Computed values

Crystal & System & Method & Remark & Result \\
\hline
1L Ga2S2Se (α-In2Se3 prototype, bottom→top S-Ga-S-Ga-Se) & relative to the polar form with its fourfold metal at the bottom, AbCaB form (both metals sixfold, middle anion centred), own relaxed lattice & r²SCAN & not checked against measurements & ΔE relative to the polar phase 535.08 meV per 5-atom cell \\
an α-In2Se3-type monolayer of AlGaSSe2 (Se-Al-S-Ga-Se from the bottom) & the polar form is the one with its fourfold metal below, in the reversed form with its fourfold metal above, on the polar form's lattice & r²SCAN & not checked against measurements; the polar form is unstable & ΔE relative to the polar phase -303.40 meV per 5-atom cell; vacuum-to-vacuum electrostatic potential step (top minus bottom) 1.940 V \\
1L In2SeTe2 (α-In2Se3 prototype, bottom→top Se-In-Te-In-Te) & ref. polar phase with the 4-coordinated metal on the bottom, reversed-polarization state, fully relaxed lattice & GGA-PBEsol & not checked against measurements; rough, as the gap is nearly or fully closed; the gap closes away from the polar form, so it's sensitive to the k-mesh & ΔE relative to the polar phase 19.10 meV per 5-atom cell \\
α-In2Se3-type monolayer In2Se2Te (Se-In-Te-In-Se, bottom to top) & lowest structure found in 2×1 supercell search, polar lattice, SG P21 & r2SCAN+rVV10 & not checked against measurements; only roughly relaxed, and may have returned to the polar or another known form & ΔE relative to the polar phase -52.00 meV per 5-atom cell; magnitude of the electrostatic potential step across it 0.02 V; distance between the top and bottom atomic planes 6.76 Å \\
monolayer AlGaSeTe2 in the α-In2Se3 structure (bottom to top: Te-Al-Se-Ga-Te) & reversed polarity (4-fold metal at top), cell clamped to the polar one (4-fold metal at bottom) & LDA & not checked against measurements; the gap closes away from the polar form, so it's sensitive to the k-mesh; the polar form is unstable & ΔE relative to the polar phase -383.80 meV per 5-atom cell \\